Simulation summary

According to r2SCAN, LiTa$_{2}$O$_{5}$ [Cmcm] has a density of states within about 0.4 eV of the Fermi level of 0.096 states/eV per atom.
According to PBE, a sheet of ScSbSeSTe (-1% in-plane biaxial strain) (remark: doubtful) has an electron affinity of 4.65 eV.
According to PBE, TiVMoN$_{3}$ [P3m1] (at 3 GPa) has a density of states within about 0.2 eV of the Fermi level of 0.527 states/eV per atom.
At the HSE06@PBE level, GaAlN$_{2}$ [R$\bar{3}$m] (at 6 GPa) shows a computed smallest direct gap of 4.402 eV.